First-principles data

the aqueous cleavage of the Si-O bond of SiF3-OSi(OH)2F (a cluster model of SiO2) by F⁻, 3 further explicit waters, etchant at 1 mol/L, associative path by r2SCAN-D4/SMD//B3LYP-D4 (remark: this method missed its lab check; the change with temperature is unreliable) → log10 of the Eyring rate constant per bond (s⁻¹) at 80 °C and 1 M etchant 7.0
wurtzite ZnO [P63mc, no. 186], Cu_Zn–V_O pair, charge +2, spin 1/2, about Cs symmetry, nucleus: Zn with 4 O at 1.94 to 2.02 Å, 2.89 Å from the atom with the most spin, mean of 2 alike by r2SCAN on HSE06 geometries → ⁶⁷Zn quadrupolar coupling constant CQ 9.25 MHz, Voronoi atomic spin population ρ 0.000 electrons
dissociation of Ir(cyclo[CH2CH2CHCHCH2CHCHCH])* into Ir* and cyclo[CH2CH2CHCHCH2CHCHCH]* on the Al/Ir-terminated IrAl(110) surface by harmonic transition-state theory on rev-vdW-DF2 (remark: this method missed its lab check on barriers) → log10 of the forward rate constant in s⁻¹ at 200 °C -12.9, log10 of the forward rate constant in s⁻¹ at 300 °C -8.2, log10 of the forward rate constant in s⁻¹ at 400 °C -5.0, base-10 logarithm of the per-site reverse rate constant in s⁻¹ at 300 °C and unit coverages 2.5
gas-phase dissociation BCl2(NEtMe) → BCl2 + NEtMe by PBE0-D3(BJ)//ωB97X-D3(BJ) (remark: not checked against measurements) → bond dissociation energy D_0 5.16 eV
bond-breaking attack by aqueous HF, with HCl present, on the Si–O bond of the low-k SiOCH model cluster Si(CH3)(OH)2–OSiH3, 3 extra explicit H2O, [preassociated etchant] = 1 M, associative alternative to the lowest-energy path found by LC-ωPBE-D3(BJ)/SMD//B3LYP-D4 (remark: this method missed its lab check) → Gibbs free energy barrier at 25 °C (largest rise from the reactants or any preceding minimum) 63.7 kJ/mol
wurtzite GaN alloyed with Mg and Ta at 33.3% and 16.7% of the cation sites, respectively, no applied stress, one quasirandom Ga24Mg16Ta8N48 supercell, single-domain homogeneous reversal by way of the h-BN-type structure by r2SCAN+rVV10 (remark: this method missed its lab check; real films switch at far lower fields) → intrinsic Ec from the steepest slope of the path (forward) 11.9 MV/cm, ideal coercive field from the steepest point of the switching energy profile, backward 14.4 MV/cm
Cu20Al80 (amorphous), generated by melt quenching by r2SCAN on PBEsol geometries (remark: a learned potential made the glass) → DOS at EF 0.36 states/(eV atom)
β-Si3N4(0001) with surface group densities of 6.0 nm⁻² for OH and 6.0 nm⁻² for NH, etch step (*N)2SiF2 + H2O(g) → (*N)SiF2(OH) + *NH (H2O breaking the Si-N back bond; once the site has reacted with 1 HF; the site also has a dative bond to *NH2), lateral cell size: 1.50 nm² by RPBE//r2SCAN+rVV10 (remark: not checked against measurements; the surface is metastable, as it has a lower form) → E_ads = E(surface + reactant) − E(surface) − E(reactant) -0.44 eV, E(product) − E(separated reactants) 0.77 eV
Ar + Y system (two neutral atoms in free space), putative electronic ground state by scalar-relativistic r2SCAN → highest occupied molecular orbital energy at a separation of 0.25 Å -3.58 eV, highest occupied molecular orbital energy at a separation of 0.3 Å -3.54 eV, highest occupied molecular orbital energy at a separation of 0.35 Å -3.17 eV, highest occupied molecular orbital energy at a separation of 0.4 Å -2.99 eV, highest occupied molecular orbital energy at a separation of 0.45 Å -2.74 eV, highest occupied molecular orbital energy at a separation of 0.5 Å -2.78 eV
aqueous Ga-P scission with OH⁻ as the etching species (Ga(OH)2(H2O)-PH2 cluster for GaP), 2 extra explicit H2O, [etchant] = 1 M, hydrolysis pathway by DLPNO-CCSD(T)/CBS//B3LYP-D4 plus ωB97M-V/SMD solvation (remark: this method missed its lab check; includes the metal's uptake of water; the metal may hold too few waters) → relative Gibbs energy of the pre-reactive complex (25 °C, separated reactants as zero) -65.3 kJ/mol, free energy of TS1 (forming Ga-O, breaking Ga-P) relative to isolated reactants at 25 °C 35.2 kJ/mol, Gibbs energy of the intermediate relative to the separated reactants (with the bond broken and no new group other than water on the metal, 25 °C) 10.9 kJ/mol, Gibbs energy ΔG of transition state 2 (transfer of hydrogen) relative to the infinitely separated reactants at 25 °C 11.2 kJ/mol, Gibbs energy ΔG of the post-reactive complex relative to the reactants at infinite separation (25 °C) -69.8 kJ/mol
α-Al2O3, diffusion of O-site S via O vacancies, path: the lowest for long-range travel, charge +2 by HSE (remark: a rival form or path lies close; not checked against measurements) → activation volume for migration (positive when the barrier increases with pressure) 4.1 Å^3, strain derivative of the migration barrier for biaxial strain in the (001) plane (tensile positive) -198 meV/%, minimum strain derivative of the migration barrier over orientations, uniaxial stress along [100] (tensile strain positive) -105 meV/%, largest (most positive) strain coefficient of the migration energy among orientations, under uniaxial tension along [100] -33 meV/%
the gas-phase dissociative electron attachment e⁻ + GaCl(OiPr) → GaCl⁻ + OiPr by PBE0-D3(BJ)//ωB97X-D3(BJ) (remark: not checked against measurements) → 0 K thermochemical limit for the reaction 1.23 eV